First-principles data

* KMgBr3 in Pnma: r²SCAN crystal density 3.51 g/cm^3, energy above the lowest-energy combination of other phases -8 meV per atom, cohesion energy 3.15 eV atom⁻¹
* MoMn2F7 in C2: r2SCAN+U net magnetic moment μ 0.00 μ_B/atom
* PdAgCsCl6 in F-43m: HSEsol net magnetic moment μ 0.00 μ_B/atom
* silver difluoride in I4/mcm: r²SCAN electronic part of the relative permittivity at the r²SCAN level 12.73
* BiKCs2Cl6 in P21/c: r2SCAN+rVV10 (remark: the crystal is unstable) hydrolysis reaction energy ΔE for HCl generation 1.05 eV per H₂O
* lutetium chromite in Pnma: r2SCAN+U with spin-orbit coupling canting angle 2.19 degrees, weak ferromagnetic moment per magnetic atom 0.108 μ_B
* AcTlO3 in Pnma: r²SCAN formation energy -2.22 eV atom⁻¹
* FeBa2F6 in I4/mmm: r2SCAN+U crystal density 5.34 g/cm^3, energy above the lowest-energy combination of other phases 6 meV per atom
* PdBrCl in P-1: r²SCAN crystal density 4.49 g/cm^3, energy above the lowest-energy combination of other phases 30 meV per atom, cohesion energy 2.76 eV atom⁻¹
* AgKC2 in P4/mmm: HSE06 calculated band gap 3.32 eV
* NiCrGe in Pnma: r²SCAN net magnetic moment μ 0.00 μ_B/atom
* PdBaF4 in I4/mcm: HSE06 calculated band gap 3.78 eV
* Mn2LiCsAs2 in P4/nmm, element: Mn: r2SCAN+U+V (U and V by linear response) maximum local magnetic moment (r2SCAN+U+V) 4.43 μ_B
* Cs2Na2ZrTe4 in C222: r2SCAN+rVV10 net magnetic moment μ 0.00 μ_B/atom
* K3As5O9 in P31m: DD-r2SCANH with spin-orbit coupling excess of the smallest direct bandgap over the fundamental bandgap at the DD-r2SCANH level 0.02 eV
* KAg3MnC6N6 in P312: r²SCAN maximum local moment m_max 4.22 μ_B, magnetization 0.00 T, lowest energy among non-FM spin configurations, referenced to FM -1 meV per magnetic atom
* Mo2GdCsO8 in P-3m1: PBE maximum local moment m_max 6.80 μ_B, magnetization 0.00 T, lowest energy among non-FM spin configurations, referenced to FM 0.0 meV per magnetic atom
* Pb2MnLu6 in P-62m: r²SCAN maximum local moment m_max 3.64 μ_B, magnetization 0.01 T, magnitude of the spin polarisation P at the Fermi energy 73 %, lowest energy among non-FM spin configurations, referenced to FM 48.1 meV per magnetic atom
* Zn2Li10O7 in I-4m2: r²SCAN atomic volume 8.8 A^3/atom
* MnCoCuF6 in P1: r2SCAN+U formation energy -2.36 eV atom⁻¹
* LiB6S3 in R-3: PBE K0 85 GPa
* La3K2Te4 in P-3m1: r2SCAN+rVV10 atomic volume 40.5 A^3/atom
* AuK5P2 in P63/mmc: r2SCAN+rVV10 crystal density 2.98 g/cm^3, energy above the lowest-energy combination of other phases -20 meV per atom, cohesion energy 2.43 eV atom⁻¹
* (C2H8N)2(Br2)Br2 in Pmna: r2SCAN+D4 formation energy -0.31 eV atom⁻¹